PBE0-D3(BJ)//ωB97X-D3(BJ) gives the gas-phase reaction MoOF4 + B(OH)(OSiH3)2 → MoO(OB(OSiH3)2)F3 + HF (second reactant: a molecular model of boron's hydroxyl; surface modeled: silica) (remark: not checked against measurements) an enthalpy of the singlet transition state relative to the separated reactants at 298 K of 26.6 kJ/mol.

r²SCAN+rVV10 predicts that a Pca2_1 HfO₂ (111) slab in vacuum (2 cation layers) (polar axis c, with 4 H2O taken up on each face and 1 × (H⁺ taken off on the positive face and H⁺ added on the negative face) per 45 Å² cell) (remark: not checked against measurements; some molecules are loosely bound and turn easily; sensitive to the arrangement of H) has a difference in vacuum energy level, positively poled face minus negatively poled face of 1.02 eV and an ionisation energy change ΔIE from the bare film (bulk band-edge reference, two-face average) of -1.71 eV.

PBEsol ΔSCF on r²SCAN+rVV10 geometries gives a surface Si atom (bonded to F and 2 Si, and to O of the adsorbate; 1.4 Å below the adsorbate-free surface's top heavy atom; one of 2 alike) beside reacted N2O (split into N2 (with no bond to the surface) and O (on Si)) on silicon (100) surface in the 2×1 reconstruction with one fluorine atom bonded to each dimer atom (coverage 0.85 per nm²) (remark: other products may be lower) a BE(Si 2p3/2) relative to E_vac of the surface prior to adsorption (single-line experimental calibration) of 107.40 eV and a Si 2p3/2 binding energy shift relative to the substrate peak of 1.76 eV.

PBE0-D3(BJ)//ωB97X-D3(BJ) predicts that the electron-induced heterolytic cleavage TiOI → TiI⁺ + O⁻ in the gas phase (remark: not checked against measurements) has a thermochemical reaction threshold ΔE(0 K) of 12.31 eV.

ωB97M-V//r²SCAN+rVV10 predicts that the etch step *Ti + *OH + HCl(g) → *Ti-Cl + H2O(g) (HCl turning OH into H2O, with its Cl going to Ti; once the site has reacted with 1 HCl) on SrTiO₃(001) (tetragonal phase, TiO₂ termination, no adsorbates) (1.21 nm² cell) (remark: not checked against measurements; a better way to the gas may need less) has a product desorption energy of 1.36 eV.

r²SCAN on HSE06 geometries gives substitutional Ag on the Zn site (Ag(Zn)) in ZnO (charge +1, spin 1, about Cs symmetry, nucleus: Zn with 4 O at 1.95 to 2.01 Å, 3.41 Å from the atom with the most spin, mean of 2 alike) an eQV_zz/h (⁶⁷Zn) of 8.69 MHz and a net spin within the atom's Voronoi cell of 0.009 electrons.

transition-state theory on optB88-vdW//r²SCAN+rVV10 gives bis(ethylcyclopentadienyl)ruthenium adsorbed on a full inhibitor layer of (dimethylamino)trimethylsilane (bound by SiMe3(NMe2) + H* → SiC3H9* + C2H7N; 2.7 per nm²), less one molecule per cell, on W native oxide, modeled as a-WO₃ with 4.1 OH/nm² (1.46 nm² cell, gas at 10 Pa) (remark: not checked against measurements; one patch of a glass that a learned potential made; with estimated vibrations) a log10 of the equilibrium fractional coverage by the intact molecule at 250 °C, ignoring reactions of -3.8.

DD-r²SCAN gives substitutional Hg on the Ga site (Hg(Ga)) in β-Ga₂O₃ (in its lowest form at each charge) (remark: the supercell may bias an open shell's anisotropy; not checked against measurements) a min eig(P_ij), elastic dipole tensor, q = +1, E_F − E_VBM = 0 (positive for expansion) of 9.1 eV, an intermediate principal value of the elastic dipole tensor (positive = expansive) for charge state +1, Fermi level at the VBM of 12.5 eV and a maximum principal elastic dipole, charge +1, E_F − E_VBM = 0 (positive for expansion) of 13.3 eV.

r2SCAN predicts that an In atom (bonded to 4 O; 3.56 Å from the defect) at an O vacancy holding one H (charge -1; as H on metal; the missing O was bonded to 3 In and 1 Ga; nearest metals In at 1.7 Å, Ga at 2.2 Å, In at 2.2 Å, Ga at 2.5 Å and Ga at 3.5 Å) in amorphous indium gallium oxide with an atomic In:Ga ratio of 2:1 (remark: not checked against measurements; a learned potential made the glass; metals trap two of the electrons, and in HSE06 such forms are almost never as stable as charge +1; without the cell's charged background, about 0.2 eV higher per unit of positive charge; with the core hole its sign may differ) has an In 1s binding energy shift in the initial-state approximation, relative to the In mean in the pristine film of 0.46 eV and an initial-state chemical shift of the In 1s XPS binding energy from the same atom's defect-free value of 0.16 eV.

r²SCAN+rVV10 gives wurtzite GaN co-doped with Mg (16.7% of cation sites) and Zr (16.7% of cation sites) ((0001) film at +2% biaxial strain, one quasi-random Ga32Mg8Zr8N48 cell, single domain) (remark: this method missed its lab check) a piezoelectric charge constant d33,f of a clamped film, perpendicular to the film plane of 11.81 pm/V.

RPBE//rev-vdW-DF2 gives bond cleavage in HCHO* yielding CH₂* and O* on the (0001) facet of Ru after preadsorption of 1.9 C5H4Et per nm² (1.59 nm² cell) (remark: not checked against measurements) a reaction energy for separately adsorbed reactants and products of -0.46 eV.

r²SCAN+rVV10 gives wurtzite AlN with 33.3% Lu on the cation sublattice ((0001) film at 0% biaxial strain, one quasi-random Al32Lu16N48 cell, lowest unconstrained path found for polarization reversal in 48 formula units) a volume per cation at the transition state of 24.65 Å³, an axial ratio c/a at the transition state of 1.568 and a theoretical energy gap (at the transition state) of 3.26 eV.

rev-vdW-DF2 gives atomic O on the Al/Ir-terminated IrAl(110) surface (2.0 O atoms/nm², most stable site) (remark: this method missed its lab check on pure metals) an oxygen chemisorption energy (gas reference: H₂O minus H₂, exothermic negative) of -0.40 eV.

a collision-limit estimate on CCSD(T)//PBE0-D3(BJ) gives the gas-phase reaction SiPh(OMe)3 → Si(OMe)3 + Ph (remark: not checked against measurements) a log10 of the upper limit to the high-pressure-limit rate constant (s⁻¹) at 200 °C of -29.8, a log10 of the upper limit to the high-pressure-limit rate constant (s⁻¹) at 300 °C of -21.2 and a log10 of the upper limit to the high-pressure-limit rate constant (s⁻¹) at 400 °C of -15.1.

detailed balance with unit sticking on r²SCAN+rVV10//rev-vdW-DF2 gives Hacac adsorbed on Cu(111) (Hacac: acetylacetone (enol)) (remark: the same calculation in rev-vdW-DF2 missed its lab check on binding energies) a log10 k_des(200 °C) in s⁻¹ of 8.3, a log10 k_des(300 °C) in s⁻¹ of 9.6 and a log10 k_des(400 °C) in s⁻¹ of 10.6.

PBEsol gives thiospinel NiCo₂S₄ (r2SCAN structure) an average carrier speed at the Fermi level of 2.96 ×10⁵ m/s.